{"compound": "willemite-II Si₃N₄", "space_group": "I4̄3d, cubic", "system": "neutral N interstitial (Nᵢ), simulation box of 28 atoms", "method": "DFT (PBE)", "net spin moment of the cell [μB]": 1, "largest spin moment on one atom [μB]": 0.182}
{"compound": "Al2AsBi", "space_group": "P3m1", "system": "neutral As-on-Al antisite (next to 1 As and 3 Bi), 36-atom cell", "method": "HSE06+D3(BJ)", "remark": "doubtful", "net spin moment of the cell [μB]": 0.056}
{"compound": "orthorhombic AlSc₂N₃", "space_group": "Immm, orthorhombic", "system": "C replacing N (CN) (site 2 of 2), 16.7% C doping", "method": "DFT (PBE)", "remark": "doubtful", "net spin moment of the cell [μB]": 0.175, "largest spin moment on one atom [μB]": 0.044}
{"compound": "YVO4", "space_group": "I41/amd", "system": "Cd substituting for Y, 25% Cd", "method": "DFT (PBEsol)", "remark": "doubtful", "net spin moment of the cell [μB]": 0.003, "largest spin moment on one atom [μB]": 0.001}
{"compound": "orthorhombic ZrSnHf₂Si₄O₁₆", "space_group": "Immm, orthorhombic", "system": "neutral vacant Si site (VSi) (site 2 of 2), simulation box of 24 atoms", "method": "DFT (PBE)", "net spin moment of the cell [μB]": 3.995, "largest spin moment on one atom [μB]": 0.840}
{"compound": "theta-Al₂O₃", "system": "neutral vacant Al site (VAl) (4-fold site), simulation box of 30 atoms", "method": "DFT (PBEsol)", "net spin moment of the cell [μB]": 3, "largest spin moment on one atom [μB]": 0.613}
{"compound": "orthorhombic TiSnO₄", "space_group": "Pmn2₁, orthorhombic", "system": "neutral vacant Sn site (VSn), simulation box of 24 atoms", "method": "DFT (PBEsol)", "net spin moment of the cell [μB]": 3.937, "largest spin moment on one atom [μB]": 0.547}
{"compound": "B1 SrO", "system": "neutral Sr interstitial (Srᵢ), simulation box of 32 atoms", "method": "DFT (PBEsol)", "remark": "doubtful", "net spin moment of the cell [μB]": 0.444, "largest spin moment on one atom [μB]": 0.010}